Simulation summary

Within r2SCAN, rhombohedral Sb2(PO4)3 (R-3) is found to have a DOS effective mass m_d* of the conduction band of 1.3 m_e, a 300 K effective density of conduction-band states N_C of 3.9e+19 cm⁻³, a separation between the lowest conduction band and the next one of the same spin of 0.00 eV, a separation between the spin-up and spin-down conduction band minima of 1.78 eV, a valence-band hole effective mass of 13 m_e and a hole density-of-states effective mass of 14 m_e.
Within r²SCAN+rVV10, tetragonal Rb5O2Cl (I4/mcm) is found to have a DOS effective mass m_d* of the conduction band of 0.41 m_e, a 300 K effective density of conduction-band states N_C of 6.6e+18 cm⁻³, an energy offset of the second conduction band from the first of 1.12 eV, a valence-band hole effective mass of 5.8 m_e, a hole density-of-states effective mass of 12 m_e and an effective density of states at the valence band edge at 300 K of 9.9e+20 cm⁻³.
Within r²SCAN+U, BaEr2NiO5 (Immm) is found to have a DOS effective mass m_d* of the conduction band of 0.75 m_e, a 300 K effective density of conduction-band states N_C of 1.6e+19 cm⁻³, a separation between the lowest conduction band and the next one of the same spin of 0.76 eV, a valence-band hole effective mass of 1.6 m_e, a hole density-of-states effective mass of 2.7 m_e and an effective density of states at the valence band edge at 300 K of 1.1e+20 cm⁻³.
Within r²SCAN+rVV10, triclinic C17H13BrO2Se (P-1) is found to have a DOS effective mass m_d* of the conduction band of 2.0 m_e, a 300 K effective density of conduction-band states N_C of 6.9e+19 cm⁻³, an energy offset of the second conduction band from the first of 0.07 eV, a valence-band hole effective mass of 7.3 m_e, a hole density-of-states effective mass of 8.1 m_e and an effective density of states at the valence band edge at 300 K of 5.8e+20 cm⁻³.
Cs3KAg2Sb2 (Pm) was studied in r²SCAN+rVV10, where its DOS effective mass m_d* of the conduction band equals 0.71 m_e, its 300 K effective density of conduction-band states N_C equals 1.5e+19 cm⁻³, its energy offset of the second conduction band from the first equals 0.38 eV, its valence-band hole effective mass equals 2.8 m_e, its hole density-of-states effective mass equals 3.0 m_e and its effective density of states at the valence band edge at 300 K equals 1.3e+20 cm⁻³.
triclinic C14H11IN2S (P-1) was studied in r²SCAN+rVV10, where its DOS effective mass m_d* of the conduction band equals 3.1 m_e, its 300 K effective density of conduction-band states N_C equals 1.4e+20 cm⁻³, its energy offset of the second conduction band from the first equals 0.35 eV, its valence-band hole effective mass equals 3.2 m_e, its hole density-of-states effective mass equals 3.2 m_e and its effective density of states at the valence band edge at 300 K equals 1.4e+20 cm⁻³.
monoclinic Ba2UNpS6 (P2_1/c) was studied in r²SCAN+rVV10, where its DOS effective mass m_d* of the conduction band equals 1.3 m_e, its 300 K effective density of conduction-band states N_C equals 3.8e+19 cm⁻³, its separation between the lowest conduction band and the next one of the same spin equals 0.00 eV, its separation between the spin-up and spin-down conduction band minima equals 0.73 eV, its valence-band hole effective mass equals 4.0 m_e and its hole density-of-states effective mass equals 2.1 m_e.
Within r2SCAN, triclinic CsHSeO3 (P-1) is found to have a DOS effective mass m_d* of the conduction band of 3.8 m_e, a 300 K effective density of conduction-band states N_C of 1.9e+20 cm⁻³, an energy offset of the second conduction band from the first of 0.35 eV, a valence-band hole effective mass of 4.6 m_e, a hole density-of-states effective mass of 6.0 m_e and an effective density of states at the valence band edge at 300 K of 3.7e+20 cm⁻³.
Within r2SCAN, Ra2BiScO6 (Fm-3m) is found to have a DOS effective mass m_d* of the conduction band of 1.3 m_e, a 300 K effective density of conduction-band states N_C of 3.6e+19 cm⁻³, an energy offset of the second conduction band from the first of 3.07 eV, a valence-band hole effective mass of 2.2 m_e, a hole density-of-states effective mass of 9.4 m_e and an effective density of states at the valence band edge at 300 K of 7.2e+20 cm⁻³.
monoclinic CdInO(AsO4) (C2/c) was studied in r2SCAN, where its DOS effective mass m_d* of the conduction band equals 0.29 m_e, its 300 K effective density of conduction-band states N_C equals 4e+18 cm⁻³, its energy offset of the second conduction band from the first equals 2.95 eV, its valence-band hole effective mass equals 9.0 m_e, its hole density-of-states effective mass equals 18 m_e and its effective density of states at the valence band edge at 300 K equals 1.9e+21 cm⁻³.
tetragonal Rb2MnHCl6 (I4/mmm) was studied in r²SCAN+U+rVV10, where its DOS effective mass m_d* of the conduction band equals 3.1 m_e, its 300 K effective density of conduction-band states N_C equals 1.4e+20 cm⁻³, its separation between the lowest conduction band and the next one of the same spin equals 2.03 eV, its valence-band hole effective mass equals 0.97 m_e, its hole density-of-states effective mass equals 2.6 m_e and its effective density of states at the valence band edge at 300 K equals 1.1e+20 cm⁻³.
tetragonal CaAgAsO4 (I-4) was studied in r2SCAN, where its DOS effective mass m_d* of the conduction band equals 0.50 m_e, its 300 K effective density of conduction-band states N_C equals 8.9e+18 cm⁻³, its energy offset of the second conduction band from the first equals 4.00 eV, its valence-band hole effective mass equals 6.4 m_e, its hole density-of-states effective mass equals 5.5 m_e and its effective density of states at the valence band edge at 300 K equals 3.3e+20 cm⁻³.
Within r2SCAN, valentinite (Sb2O3) is found to have a DOS effective mass m_d* of the conduction band of 0.86 m_e, a 300 K effective density of conduction-band states N_C of 2e+19 cm⁻³, an energy offset of the second conduction band from the first of 0.00 eV, a valence-band hole effective mass of 1.3 m_e, a hole density-of-states effective mass of 1.2 m_e and an effective density of states at the valence band edge at 300 K of 3.2e+19 cm⁻³.
cubic TiCrFeAl (F-43m) was studied in r2SCAN, where its DOS effective mass m_d* of the conduction band equals 3.9 m_e, its 300 K effective density of conduction-band states N_C equals 1.9e+20 cm⁻³, its separation between the lowest conduction band and the next one of the same spin equals 0.33 eV, its separation between the spin-up and spin-down conduction band minima equals 0.39 eV, its valence-band hole effective mass equals 0.72 m_e and its hole density-of-states effective mass equals 0.92 m_e.
Within r²SCAN+U, marokite-type Mn3O4 is found to have a DOS effective mass m_d* of the conduction band of 4.4 m_e, a 300 K effective density of conduction-band states N_C of 2.3e+20 cm⁻³, a separation between the lowest conduction band and the next one of the same spin of 0.00 eV, a valence-band hole effective mass of 5.6 m_e, a hole density-of-states effective mass of 12 m_e and an effective density of states at the valence band edge at 300 K of 1e+21 cm⁻³.
monoclinic KNa3Au2As2 (Pm) was studied in r2SCAN, where its DOS effective mass m_d* of the conduction band equals 0.33 m_e, its 300 K effective density of conduction-band states N_C equals 4.7e+18 cm⁻³, its energy offset of the second conduction band from the first equals 0.63 eV, its valence-band hole effective mass equals 0.86 m_e, its hole density-of-states effective mass equals 1.1 m_e and its effective density of states at the valence band edge at 300 K equals 3e+19 cm⁻³.
monoclinic CuScS2 (C2/m) was studied in r2SCAN, where its DOS effective mass m_d* of the conduction band equals 2.7 m_e, its 300 K effective density of conduction-band states N_C equals 1.1e+20 cm⁻³, its energy offset of the second conduction band from the first equals 0.15 eV, its valence-band hole effective mass equals 0.53 m_e, its hole density-of-states effective mass equals 0.64 m_e and its effective density of states at the valence band edge at 300 K equals 1.3e+19 cm⁻³.
half-Heusler ScAuPb was studied in r2SCAN, where its DOS effective mass m_d* of the conduction band equals 1.7 m_e, its 300 K effective density of conduction-band states N_C equals 5.4e+19 cm⁻³, its energy offset of the second conduction band from the first equals 1.10 eV, its valence-band hole effective mass equals 0.47 m_e, its hole density-of-states effective mass equals 1.6 m_e and its effective density of states at the valence band edge at 300 K equals 5.3e+19 cm⁻³.
C32H30Mn2N2O10 (P-1) was studied in r²SCAN+rVV10, where its DOS effective mass m_d* of the conduction band equals 16 m_e, its 300 K effective density of conduction-band states N_C equals 1.7e+21 cm⁻³, its separation between the lowest conduction band and the next one of the same spin equals 1.49 eV, its hole density-of-states effective mass equals 17 m_e, its effective density of states at the valence band edge at 300 K equals 1.8e+21 cm⁻³ and its valence-band separation E_v1 − E_v2 within the VBM spin channel equals 0.49 eV.
monoclinic Na3YNp2Se6 (C2/m) was studied in r²SCAN+rVV10, where its DOS effective mass m_d* of the conduction band equals 0.74 m_e, its 300 K effective density of conduction-band states N_C equals 1.6e+19 cm⁻³, its separation between the lowest conduction band and the next one of the same spin equals 0.29 eV, its separation between the spin-up and spin-down conduction band minima equals 0.38 eV, its valence-band hole effective mass equals 1.3 m_e and its hole density-of-states effective mass equals 0.92 m_e.
triclinic Y2Te4SO14 (P-1) was studied in r2SCAN, where its DOS effective mass m_d* of the conduction band equals 3.9 m_e, its 300 K effective density of conduction-band states N_C equals 2e+20 cm⁻³, its energy offset of the second conduction band from the first equals 0.13 eV, its valence-band hole effective mass equals 6.9 m_e, its hole density-of-states effective mass equals 9.8 m_e and its effective density of states at the valence band edge at 300 K equals 7.7e+20 cm⁻³.
Within r2SCAN, monoclinic NaLi4TaO5 (C2/m) is found to have a DOS effective mass m_d* of the conduction band of 3.1 m_e, a 300 K effective density of conduction-band states N_C of 1.4e+20 cm⁻³, an energy offset of the second conduction band from the first of 0.02 eV, a valence-band hole effective mass of 2.0 m_e, a hole density-of-states effective mass of 6.3 m_e and an effective density of states at the valence band edge at 300 K of 4e+20 cm⁻³.
Within r2SCAN, Ba2H3At (P-3m1) is found to have a DOS effective mass m_d* of the conduction band of 2.2 m_e, a 300 K effective density of conduction-band states N_C of 8.4e+19 cm⁻³, an energy offset of the second conduction band from the first of 0.39 eV, a valence-band hole effective mass of 0.50 m_e, a hole density-of-states effective mass of 0.88 m_e and an effective density of states at the valence band edge at 300 K of 2.1e+19 cm⁻³.
tetragonal La2ZrN2Te2 (I4/mmm) was studied in r2SCAN, where its DOS effective mass m_d* of the conduction band equals 1.1 m_e, its 300 K effective density of conduction-band states N_C equals 2.8e+19 cm⁻³, its energy offset of the second conduction band from the first equals 0.35 eV, its valence-band hole effective mass equals 0.48 m_e, its hole density-of-states effective mass equals 0.85 m_e and its effective density of states at the valence band edge at 300 K equals 2e+19 cm⁻³.